{"compound": "antipolar orthorhombic (Pbca) ZrO2 with Mg on 6.25% of the cation sites and compensating vacancies on 3.12% of the O sites", "system": "clamped to the polar phase's (111) plane at +2% biaxial strain, in its own lowest orientation, one quasi-random Zr30Mg2O62 cell", "method": "r2SCAN+rVV10", "effective number of nearest neighbors of Mg": 5.6, "mean bond length at Mg sites [Å]": 2.143, "effective number of nearest neighbors of Zr": 6.6, "mean bond length at Zr sites [Å]": 2.154, "effective number of nearest neighbors of O": 3.4, "mean bond length at O sites [Å]": 2.153}
{"compound": "Mg/Sb co-substituted rutile TiO2 (4 Mg and 8 Sb per 12 f.u., each replacing one Ti)", "system": "most stable ordering identified (P42/mnm), optimized at zero stress", "method": "r2SCAN+rVV10", "remark": "not checked against measurements", "effective number of neighbours coordinating magnesium": 6, "maximum displacement of magnesium atoms from their ideal sites [Å]": 0.00, "maximum displacement of oxygen atoms from their ideal sites [Å]": 0.05}
{"compound": "perovskite (BaZrO3)_8 cell with Mg occupying 1 and Ta occupying 2 of the Zr positions", "system": "most stable ordering identified (P4/mmm), optimized at zero stress", "method": "r2SCAN+rVV10", "remark": "not checked against measurements; its symmetry isn't settled", "effective number of neighbours coordinating magnesium": 5.8, "maximum displacement of magnesium atoms from their ideal sites [Å]": 0.00, "average distance from Ta to its bonded neighbors [Å]": 1.999, "length of the shortest bond to any tantalum atom [Å]": 1.969, "effective number of neighbours coordinating tantalum": 6, "maximum displacement of tantalum atoms from their ideal sites [Å]": 0.00}
{"compound": "(Mg, W) co-doped anatase TiO2 (1 Mg_Ti + 1 W_Ti in 16 f.u.)", "system": "minimum-energy arrangement among those tried, cell and ions relaxed to zero stress, Pmm2", "method": "r2SCAN+rVV10", "remark": "not checked against measurements", "effective number of neighbours coordinating magnesium": 5.9, "maximum displacement of magnesium atoms from their ideal sites [Å]": 0.01, "average distance from W to its bonded neighbors [Å]": 1.905, "length of the shortest bond to any tungsten atom [Å]": 1.858, "effective number of neighbours coordinating tungsten": 5.9, "maximum displacement of tungsten atoms from their ideal sites [Å]": 0.04}
{"compound": "Mg/Mo co-doped orthorhombic Pbcn HfO2 with 6.25% Mg and 6.25% Mo on the cation sites", "system": "stress-free, Hf28Mg2Mo2O64 SQS supercell, one configuration", "method": "r2SCAN+rVV10", "effective number of nearest neighbors of Mg": 5.8, "mean bond length at Mg sites [Å]": 2.100, "effective number of nearest neighbors of Hf": 5.7, "mean bond length at Hf sites [Å]": 2.074, "effective number of nearest neighbors of Mo": 5.4, "mean bond length at Mo sites [Å]": 1.896}